Computed values

Within r²SCAN, CaCu2O4 (space group No. 88) is found to have a bulk modulus K of 132 GPa.

Within r2SCANh, CuZn10GaS12 (space group No. 157) is found to have a calculated fundamental gap including spin–orbit effects of 1.61 eV and a decomposition energy (negative if stable) of 33 meV/atom.

Within r2SCAN+rVV10, EuMgHg10Se4S8 (space group No. 1) is found to have a volume per atom of 26.0 A^3/atom.

The (001) surface of Na3GaO2(O2) (space group No. 2) was studied in r²SCAN, where its surface formation energy equals 0.48 J/m^2.

Within r2SCAN+rVV10, Na2LuScO4 (space group No. 12) is found to have an E_f of -3.13 eV atom⁻¹.

Within r²SCAN, PrPaO4 (space group No. 166) is found to have a volume per atom of 13.9 A^3/atom.

B4 MgS was studied in r²SCAN, where its density ρ equals 2.06 g cm⁻³, its decomposition energy (negative if stable) equals 23 meV/atom and its E_coh per atom equals 3.99 eV atom⁻¹. As measured, MgS (Fm-3m) has a cohesive energy of 4 eV per atom (from formation heats). As measured, MgS (cubic, Fm-3m) has a density of 2.68 g/cm³ (theoretical density).

CaY8Mn7O24 (space group No. 2) was studied in r2SCAN+U, where its bulk modulus K equals 171 GPa.

Within r²SCAN, Fe4GaB4 (space group No. 71) is found to have a maximum local moment m_max of 2.07 μ_B, a saturation magnetization of 1.05 T, an absolute DOS spin polarization at EF of 48 % and an E(lowest non-FM order) − E(FM) of 23 meV per magnetic atom.

Within r2SCAN+rVV10, Ca3MoO6 (space group No. 14) is found to have a net magnetization of 0.00 μ_B/atom.

Within HSE, RbSnBr2Cl (space group No. 62) is found to have an E_f of -1.35 eV atom⁻¹.

Within vdW-DF-cx, BaSrAs (space group No. 166) is found to have a density ρ of 3.59 g cm⁻³, a decomposition energy (negative if stable) of 112 meV/atom and a density of states at the Fermi level of 0.58 per eV per atom.